DFT results

When a random substitutional alloy of PbSeS (11.1% S) [Fm-3m, #225] is calculated with r2SCAN+rVV10, the mean Pb–Se NN distance is 3.07 Å and the mean Pb–S NN distance is 3.01 Å.